Simulation summary

DFT-r2SCAN predicts that Mn2Al3 (I4/mmm) has a density ρ of 4.46 g/cc, an E_compound − E_competing phases of 35 meV/atom, a cohesive energy (E_coh) of 3.71 eV atom⁻¹ and a DOS at the Fermi level of 0.34 per eV per atom.
r²SCAN+rVV10 predicts that Ga2GeTe (I-42d) has a density ρ of 5.39 g/cc, an E_compound − E_competing phases of -15 meV/atom and a cohesive energy (E_coh) of 3.38 eV atom⁻¹.
r²SCAN+rVV10 gives LiTl5Sr9O12 (P31m) a density ρ of 6.63 g/cc and a cohesive energy (E_coh) of 4.73 eV atom⁻¹.
r²SCAN+rVV10 predicts that Hg2ZnTe3 (Cc) has a density ρ of 7.28 g/cc, an E_compound − E_competing phases of 5 meV/atom and a cohesive energy (E_coh) of 2.06 eV atom⁻¹.
DFT-r2SCAN predicts that MnTiN2 (R-3m) has a density ρ of 5.71 g/cc, an E_compound − E_competing phases of 35 meV/atom, a cohesive energy (E_coh) of 5.61 eV atom⁻¹ and a DOS at the Fermi level of 0.41 per eV per atom.
DFT-r2SCAN gives Sr2Ga3Ge (Fmmm) a density ρ of 5.02 g/cc, an E_compound − E_competing phases of -15 meV/atom, a cohesive energy (E_coh) of 3.31 eV atom⁻¹ and a DOS at the Fermi level of 0.22 per eV per atom.
DFT-r2SCAN gives ZnAl (R-3m) a density ρ of 5.04 g/cc, an E_compound − E_competing phases of 33 meV/atom, a cohesive energy (E_coh) of 2.50 eV atom⁻¹ and a DOS at the Fermi level of 0.32 per eV per atom.
DFT-r2SCAN predicts that Al3Mo8N16 (R-3m) has a density ρ of 6.96 g/cc, an E_compound − E_competing phases of 64 meV/atom, a cohesive energy (E_coh) of 5.59 eV atom⁻¹ and a DOS at the Fermi level of 0.23 per eV per atom.
r²SCAN+rVV10 predicts that Li2V7Si4S16 (P1) has a density ρ of 3.17 g/cc, an E_compound − E_competing phases of 31 meV/atom and a cohesive energy (E_coh) of 4.78 eV atom⁻¹.
r²SCAN+rVV10 predicts that Rb5Al13O22 (R3) has a density ρ of 3.75 g/cc, an E_compound − E_competing phases of 53 meV/atom and a cohesive energy (E_coh) of 5.94 eV atom⁻¹.
DFT-r2SCAN gives aluminum orthoarsenate (I4_1md) a density ρ of 5.12 g/cc and a cohesive energy (E_coh) of 5.12 eV atom⁻¹. In experiments on AlAsO4 (trigonal, P3121), the density is 3.36 g/cm³ (293 K, X-ray density).
DFT-r2SCAN predicts that PrRuGe (P4/nmm) has a density ρ of 8.07 g/cc, an E_compound − E_competing phases of -30 meV/atom and a DOS at the Fermi level of 0.74 per eV per atom.